{"compound": "SrCaPd2Au8", "space_group": "Imm2", "method": "DFT-PBEsol", "Ca–neighbour distance averaged over the 18 closest atoms [angstrom]": 3.429}